First-principles data

| Crystal | Case | Method | Remark | Mixing energy relative to isostructural ZrSnS2Se2 and ZrSnS2Te2 sheets [meV atom⁻¹] |
|---|---|---|---|---|
| ordered ZrSnS2Te0.5Se1.5 | free-standing 2D crystal | PBEsol | doubtful | 0.001 |
| ZrSnS2TeSe | free-standing 2D crystal | PBEsol | - | 0.665 |
| ordered ZrSnS2Te1.5Se0.5 | free-standing 2D crystal | PET-OMat-S (machine-learned potential) | - | 0.481 |